Simulation summary

When aqueous [CeCl(H2O)7]³⁺ (square antiprismatic, singlet) is calculated with B3LYP-D4/C-PCM with no outer waters, the internuclear distance between the most positively charged H and the O bonded to it is 0.973 Å, the zero-point energy correction is 446.9 kJ mol⁻¹ and the coordination number of Ce is 8.
When aqueous [Cr(HO2)3(H2O)3] (octahedral, quartet, ligand bound by 3 O, protonated at O ×3; ligand, in any protonation state: peroxide) is calculated with B3LYP-D4/C-PCM with no outer waters, the internuclear distance between the most positively charged H and the O bonded to it is 0.971 Å, the zero-point energy correction is 333.2 kJ mol⁻¹ and the coordination number of Cr is 6.
When [Pb(HPO₄)(H₂O)₃] in water (distorted pyramidal, with the ion at the apex, singlet, ligand bound by 1 phosphoryl O, protonated at phosphoryl O; ligand, in any protonation state: phosphate) is calculated with B3LYP-D4/C-PCM with no outer waters, the internuclear distance between the most positively charged H and the O bonded to it is 0.972 Å, the zero-point energy correction is 266.2 kJ mol⁻¹ and the coordination number of Pb is 4.
When [Zn(C₆H₄O₂)(H₂O)₄] in water (octahedral, singlet, ligand bound by 2 phenolic O; ligand, in any protonation state: catecholate) is calculated with B3LYP-D4/C-PCM with no outer waters, the internuclear distance between the most positively charged H and the O bonded to it is 0.971 Å, the zero-point energy correction is 478.4 kJ mol⁻¹ and the coordination number of Zn is 6.
We ran B3LYP-D4/C-PCM with no outer waters on aqueous [RuF4(H2O)2]²⁻ (octahedral, singlet) and found that its internuclear distance between the most positively charged H and the O bonded to it is 0.971 Å, its zero-point energy correction is 146.5 kJ mol⁻¹ and its coordination number of Ru is 6.
When aqueous [CrO2F2(OH)]⁻ (trigonal bipyramidal, singlet) is calculated with B3LYP-D4/C-PCM with no outer waters, the internuclear distance between the most positively charged H and the O bonded to it is 0.973 Å, the zero-point energy correction is 63.7 kJ mol⁻¹ and the coordination number of Cr is 5.
We ran B3LYP-D4/C-PCM with no outer waters on [Ru(C₂H₃N₃)(H₂O)₅]³⁺(aq) (octahedral, doublet, ligand bound by 1 ring N, protonated at ring N; ligand, in any protonation state: 1,2,3-triazole) and found that its internuclear distance between the most positively charged H and the O bonded to it is 0.975 Å, its zero-point energy correction is 500.4 kJ mol⁻¹ and its coordination number of Ru is 6.
When [In(OH)₃(H₂O)₃] in water (singlet with an octahedral ligand arrangement) is calculated with B3LYP-D4/C-PCM with no outer waters, the internuclear distance between the most positively charged H and the O bonded to it is 0.972 Å, the zero-point energy correction is 285.1 kJ mol⁻¹ and the coordination number of In is 6.
When aqueous [Ga(C2H4N4)(H2O)5]³⁺ (octahedral, singlet, ligand bound by 1 ring N, protonated at ring N; ligand, in any protonation state: 3-amino-1,2,4-triazole) is calculated with B3LYP-D4/C-PCM with no outer waters, the internuclear distance between the most positively charged H and the O bonded to it is 0.974 Å, the zero-point energy correction is 543.6 kJ mol⁻¹ and the coordination number of Ga is 6.
When [Ni(OH)₃(H₂O)₃] in water (doublet state, octahedral geometry) is calculated with B3LYP-D4/C-PCM with no outer waters, the internuclear distance between the most positively charged H and the O bonded to it is 0.973 Å, the zero-point energy correction is 296.9 kJ mol⁻¹ and the coordination number of Ni is 6.
When [Ru(CH₅N)(H₂O)₅]³⁺(aq) (octahedral, doublet, ligand bound by 1 amine N; ligand, in any protonation state: methylamine) is calculated with B3LYP-D4/C-PCM with no outer waters, the internuclear distance between the most positively charged H and the O bonded to it is 0.974 Å, the zero-point energy correction is 522.0 kJ mol⁻¹ and the coordination number of Ru is 6.
When aqueous [MoCl2(OH)4]²⁻ (octahedral, triplet) is calculated with B3LYP-D4/C-PCM with no outer waters, the internuclear distance between the most positively charged H and the O bonded to it is 0.970 Å, the zero-point energy correction is 139.1 kJ mol⁻¹ and the coordination number of Mo is 6.